AlCl₃ adsorbed on hydroxylated wurtzite ZnO(0001) with 5.6 bridging OH per nm², coverage 0.92 per nm², intact
functional: RPBE-D3//r2SCAN+rVV10
remark: not checked against measurements; partly dissociated, with a bond stretched by over 18%; the slab has an unscreened polarization field; counts from the monomer, though the vapour can be largely dimers; at best metastable, as a reacted form is lower in r2SCAN+rVV10; a bond of the surface opens
adsorption energy (negative if bound): -3.50 eV

the gas-phase dissociation Mo(CO)5(CNMe)⁺ → Mo(CO)5⁺ + CNMe, CNMe: methyl isocyanide
functional: ωB97M-V//ωB97X-D3(BJ)
remark: not checked against measurements; far from the other functionals
dissociation energy at 0 K: 2.46 eV

bare Cu(111) versus methylated amorphous SiO2 (a model of SiOCH), with 2.8 Si-CH3 and 1.4 OH per nm², initial uptake of (ethylcyclopentadienyl)(pyrrolyl)ruthenium after the inhibitor (dimethylamino)trimethylsilane (100 Pa; a layer with a one-molecule gap in each cell wherever it stays, which leaves SiOCH with none), precursor at 10 Pa
functional: transition-state theory on r2SCAN+rVV10 (no better than guessing on published processes)
remark: this method missed its lab check on sticking probabilities; first steps on ideal surfaces, not a film's selectivity; one patch of a glass that a learned potential made; the limits are for a further step that takes 1 s or no time; the slab may have a lower form; this approach missed its lab check on selectivity; uptake on Cu(111) may be too high
lower limit of log10 of the uptake rate on Cu(111) over that on SiOCH (250 °C): 8.4
upper limit of log10 of the uptake rate on Cu(111) over that on SiOCH (250 °C): 11.4

face-centered cubic rhodium, platinum substitutional
functional: PBEsol
remark: this method missed its lab check
relaxation volume: 1.5 Å³
slope of the formation energy with tensile biaxial strain in the (111) plane: -40 meV/%
slope of the formation energy with tensile strain under uniaxial stress along [100]: -11 meV/%

C2/CoSi(100) with mixed Co/Si termination
functional: r2SCAN+rVV10//rev-vdW-DF2
remark: the same calculation in rev-vdW-DF2 missed its lab check; the slab's lower magnetic state isn't used
formation energy (against CH4(g) and H2(g)): 4.13 eV

the reaction AlClF2* → AlF2* + Cl* on Al-terminated Al3Ti(110)
functional: r2SCAN+rVV10//rev-vdW-DF2
remark: this method puts whole depositions too far uphill
reaction energy (each species adsorbed separately): 0.49 eV

gas-phase electron-impact dissociative ionization InH₂(NH₃) + e⁻ → NH₃⁺ + InH₂ + 2e⁻
functional: r2SCAN-D4//ωB97X-D3(BJ)
remark: not checked against measurements
thermochemical threshold energy at 0 K: 10.56 eV

reaction dmap* + CH3OH* → Hdmap* + CH3O* on Ni(111), Hdmap: 1-dimethylamino-2-propanol, dmap: 1-dimethylamino-2-propoxide
functional: harmonic transition-state theory on rev-vdW-DF2
remark: this method missed its lab check on barriers
log10 of the forward rate constant in s⁻¹ (200 °C, per site at unit coverages): 7.7
log10 of the forward rate constant in s⁻¹ (300 °C, per site at unit coverages): 8.4
log10 of the forward rate constant in s⁻¹ (400 °C, per site at unit coverages): 8.9
log10 of the backward rate constant in s⁻¹ (300 °C, per site at unit coverages): 10.3

GaAs:Cd (F-43m, N_Cd = 6.9×10²⁰ cm⁻³, 3.12% of Ga sites), periodic array of neutral dopants, at the undoped r2SCAN lattice, no spin-orbit coupling
functional: LAK on r2SCAN geometries
remark: the same calculation in HSE06 missed its lab check
rise of the absorption edge (undoped host with as many holes in rigid bands): 0.415 eV
optical effective mass (undoped host with as many holes in rigid bands): 0.426 m_e
unscreened plasma energy (undoped host with as many holes in rigid bands): 1.49 eV

the gas-phase protolysis WF6 + N2H4 → W(NH2NH)F5 + HF
functional: PW6B95-D3(BJ)//ωB97X-D3(BJ)
remark: the same calculation in ωB97M-V missed its lab check on activation energies
activation enthalpy at 298 K (from separated reactants, singlet path): 67.5 kJ/mol

hydrogenated amorphous silicon, with 10% H (modelled as H12Si108), one Ne atom, at one cell's lowest site, centred 2.24 Å from the nearest atom of the undisturbed glass, closest contact Ne to H 2.36 Å
functional: r2SCAN+rVV10
remark: not checked against measurements; a learned potential made the glass
solution energy (from the free gas, negative if bound): -0.05 eV
zero-point correction to the solution energy: 0.02 eV

cyclo[CH(SiH₃)CHCHCHCH] in the adsorbed state on the (210) facet of TiSi terminated by silicon (Miller indices for b < c < a)
functional: optB88-vdW//rev-vdW-DF2
remark: the same calculation in rev-vdW-DF2 missed its lab check on binding energies
harmonic free energy of adsorption at 10 Pa (200 °C): -0.22 eV
harmonic free energy of adsorption at 10 Pa (300 °C): 0.08 eV
harmonic free energy of adsorption at 10 Pa (400 °C): 0.37 eV

a free-standing (001) film of 12 cation layers cut from polar orthorhombic (Pca21) HfO2, polar axis c, with 1 × (F⁻ added on the positive face and O replaced by F on the negative face) per 26 Å² cell
functional: r2SCAN+rVV10
remark: not checked against measurements
effective coordination number in cation layer 1 (counted from the polarization's positive face): 5.5
effective coordination number in cation layer 2 (counted from the polarization's positive face): 6.9
effective coordination number in cation layer 3 (counted from the polarization's positive face): 6.8
effective coordination number in cation layer 4 (counted from the polarization's positive face): 6.8
effective coordination number in cation layer 5 (counted from the polarization's positive face): 6.8
effective coordination number in cation layer 6 (counted from the polarization's positive face): 6.8

m-HfO₂ (space group P21/c) with substitutional Sc at 3.12% of cation sites and F at 1.56% of anion sites, stress-free, one quasi-random Hf31ScO63F cell
functional: LDA
remark: not checked against measurements
energy relative to the polar Pca21 phase: -48.6 meV per formula unit

an isolated pair of neutral O and P atoms, lowest electronic state found, relative to the separate atoms
functional: scalar-relativistic CCSD(T)
remark: not checked against measurements
interaction energy (0.1 Å apart): 9045.5 eV
interaction energy (0.125 Å apart): 6355.8 eV
interaction energy (0.15 Å apart): 4705.0 eV
interaction energy (0.2 Å apart): 2835.6 eV
interaction energy (0.25 Å apart): 1818.3 eV
interaction energy (0.3 Å apart): 1207.1 eV

the Ni adatom on Al/Ni-terminated CsCl-type NiAl(110), ideal cut
functional: r2SCAN
remark: not checked against measurements; uses lower magnetic states in which it wasn't relaxed
Vineyard attempt frequency (along [001]): 8.3 THz
magnitude of the saddle's imaginary frequency (along [001]): 2.6 THz